Computed values

According to PBEsol, a neutral Xe interstitial in In3GaS6 (R3) (30-atom cell) (remark: doubtful: the cells may differ in a second way, such as a distortion that only some of them made, so their differences needn't come from the stated change) has a displacement d_max of the most displaced host atom of 2.553 Å.
According to PBE, a neutral interstitial O atom in BAs (I4̄m2) (32-atom simulation cell, -0.8% equibiaxial strain parallel to (001)) has a displacement d_max of the most displaced host atom of 0.502 Å.
At the r2SCAN level, a neutral Sc self-interstitial in Al₂ScN₃ (P6₃mc) (48-site supercell) shows a displacement d_max of the most displaced host atom of 1.060 Å.
At the PBEsol level, a neutral In self-interstitial in InAs (32-site supercell) shows a displacement d_max of the most displaced host atom of 0.144 Å.
According to LDA, a neutral interstitial O atom in PdPtSi₂ (Pmn2₁) (32-site supercell) has a displacement d_max of the most displaced host atom of 0.498 Å.
At the PBE level, a neutral O interstitial in ZrN (P63/mmc) (36-atom cell) shows a displacement d_max of the most displaced host atom of 0.279 Å.
According to PBEsol, a neutral Cd self-interstitial in wurtzite CdS (P6₃mc) (36-site supercell) has a displacement d_max of the most displaced host atom of 0.153 Å.
According to r2SCAN, a neutral interstitial H atom in willemite-II Si₃N₄ (28-site supercell) has a displacement d_max of the most displaced host atom of 0.088 Å.
According to PBEsol, a neutral O monovacancy (site 5 of 6) in Zr₃HfO₈ (Amm2) (24-site supercell) has a displacement d_max of the most displaced host atom of 0.077 Å.
According to r2SCAN, a neutral H interstitial in TaNb3PN3 (Pm) (32-atom cell) has a displacement d_max of the most displaced host atom of 0.049 Å.
According to PBE, a neutral interstitial F atom in AlGa₃N₄ (P3m1) (32-site supercell) has a displacement d_max of the most displaced host atom of 0.122 Å.
According to PBEsol, a neutral interstitial O atom in wurtzite MgTe (36-site supercell) has a displacement d_max of the most displaced host atom of 0.924 Å.